DFT results

formula & space group & case & functional & result & observed \\
\hline
monoclinic WCo4Ir4 intermetallic & Cm, No. 8 & - & GGA-PBEsol & ρ 17.51 g/cc; average nearest-neighbor distance 2.566 Å; unit-cell parameter a 11.11 Å; lattice parameter b 3.650 Å; cell parameter along the c axis 7.803 Å; lattice angle β of the conventional cell 134.6 deg & - \\
rhombohedral C3 Fe4 O1 & R-3m, No. 166 & - & r2SCAN meta-GGA & ρ 6.806 g/cc; average nearest-neighbor distance 1.980 Å; unit-cell parameter a 2.864 Å; cell parameter along the c axis 28.38 Å; average Fe-site bond length (6 nearest neighbors) 2.037 Å & - \\
cubic Cu7Cd intermetallic & Fm-3m, No. 225 & - & r2SCAN meta-GGA & ρ 9.195 g/cc; average nearest-neighbor distance 2.610 Å; unit-cell parameter a 7.383 Å; average Cd-site bond length (12 nearest neighbors) 2.610 Å & - \\
cubic rubidium calcium hydride & Pm-3m, No. 221 & under biaxial strain of +0.8% in the (001) plane & HSE06 hybrid DFT & ρ 2.267 g/cc; average nearest-neighbor distance 2.459 Å; shortest Rb–neighbor distance in the first coordination shell 3.211 Å; d_max from Rb to its first coordination shell 3.229 Å; strain perpendicular to the (001) plane -0.327 % & - \\
SrMg2Pt & Cmcm & - & r2SCAN meta-GGA & ρ 5.532 g/cc; average nearest-neighbor distance 2.852 Å; unit-cell parameter a 4.337 Å; lattice parameter b 11.29 Å; cell parameter along the c axis 8.122 Å; average Pt-site bond length (9 nearest neighbors) 2.915 Å & - \\
cubic CsPbBr3 & Pm-3m & +0.5% uniaxial strain along [110] & r2SCAN meta-GGA & ρ 4.580 g/cc; average nearest-neighbor distance 3.216 Å; shortest Cs–neighbor distance in the first coordination shell 4.188 Å; d_max from Cs to its first coordination shell 4.224 Å; mean transverse strain ε_trans -0.185 % & unstrained CsPbBr3 (orthorhombic, Pnma): density 4.87 g/cm³ (300 K) \\
triclinic Al1 As2 B1 Ga1 P1 & P1, No. 1 & P1 configuration, 50% heteroatomic pairs & HSE06 hybrid DFT & ρ 4.270 g/cc; average nearest-neighbor distance 2.242 Å; unit-cell parameter a 7.405 Å; lattice parameter b 7.409 Å; cell parameter along the c axis 8.586 Å & - \\
orthorhombic B1 In1 Li2 S4 & Fmm2, No. 42 & - & GGA-PBEsol & ρ 3.049 g/cc; average nearest-neighbor distance 2.120 Å & - \\
Ge3Si7 & Cm & - & r2SCAN meta-GGA & ρ 3.307 g/cc; average nearest-neighbor distance 2.367 Å; unit-cell parameter a 12.90 Å; lattice parameter b 3.892 Å; cell parameter along the c axis 9.527 Å; lattice angle β of the conventional cell 119.5 deg & - \\
trigonal NiAgPd2Au2 intermetallic & P3m1, No. 156 & - & GGA-PBEsol & ρ 14.15 g/cc; average nearest-neighbor distance 2.660 Å; unit-cell parameter a 4.408 Å; cell parameter along the c axis 5.394 Å; average Au-site bond length (14 nearest neighbors) 2.883 Å & - \\
trigonal Al1 As2 In2 Sb1 & P-3m1, No. 164 & - & r2SCAN meta-GGA & ρ 6.347 g/cc; average nearest-neighbor distance 2.791 Å; unit-cell parameter a 3.950 Å; cell parameter along the c axis 10.23 Å; average Sb-site bond length (6 nearest neighbors) 3.061 Å & - \\
tetragonal Br2 Cl2 Cr1 Rb2 & I4/mmm, No. 139 & - & GGA-PBEsol & ρ 3.679 g/cc; average nearest-neighbor distance 2.763 Å; unit-cell parameter a 4.967 Å; cell parameter along the c axis 16.60 Å; average Cr-site bond length (6 nearest neighbors) 2.518 Å & - \\